First-principles data

| formula | case | method | remark | ¹¹⁵In nuclear quadrupole coupling constant [MHz] | Voronoi spin population of the atom [electrons] |
|---|---|---|---|---|---|
| bixbyite indium oxide | Zr-O pair (Zr_In–O_i), charge 0, spin 1/2, on the In site with 6 O at a mean 2.19 Å, about C1 symmetry, nucleus: In with 6 O at 2.13 to 2.27 Å, 3.11 Å from the atom with the most spin | r2SCAN on HSE06 geometries | this charge is never the stable one | 161 | -0.003 |